Within r2SCAN with HSE06 band edges, $\mathrm{C_{O}}$ in monoclinic Ge(SO$_{3}$)$_{2}$ (No. 14) (Wyckoff site 4e at 0.28, 0.17, 0.97, growth conditions giving the lowest defect formation energy) is found to have a ΔE$_{f}$(q = +1) with the Fermi energy at the VBM of 2.73 eV, a ΔE$_{f}$(q = 0) with the Fermi energy at the VBM of 5.26 eV, a ΔE$_{f}$(q = -1) with the Fermi energy at the VBM of 9.24 eV and a ΔE$_{f}$(q = -2) with the Fermi energy at the VBM of 13.65 eV.
$\mathrm{N_{S}}$ in cubic Mg$_{3}$ZnS$_{4}$ (No. 215) (growth conditions giving the lowest defect formation energy) was studied in r2SCAN with HSE06 band edges, where its ΔE$_{f}$(q = +2) with the Fermi energy at the VBM equals 2.07 eV, its ΔE$_{f}$(q = 0) with the Fermi energy at the VBM equals 2.86 eV and its ΔE$_{f}$(q = -1) with the Fermi energy at the VBM equals 4.00 eV.